α-quartz SiO2 (space group P3221), F on O's site next to interstitial H, charge 0
functional: r²SCAN
remark: such values missed their lab check
initial-state O 1s core-level binding energy shift relative to the pristine crystal for an atom 3.7 Å from the defect center (higher value of 2 inequivalent site types at that distance): -0.10 eV
initial-state shift in O 1s core-electron binding energy (ΔCEBE) from its perfect-crystal value, for a single atom 4.0 Å from the defect center: -0.03 eV
initial-state shift in O 1s core-electron binding energy (ΔCEBE) from its perfect-crystal value, for a single atom 4.3 Å from the defect center: 0.01 eV
O 1s binding energy shift from the defect-free crystal in the initial-state approximation, for one atom 4.4 Å from the defect centre (lower value of 2 site types at this distance): 0.06 eV
initial-state O 1s core-level binding energy shift relative to the pristine crystal for an atom 4.4 Å from the defect center (higher value of 2 inequivalent site types at that distance): 0.12 eV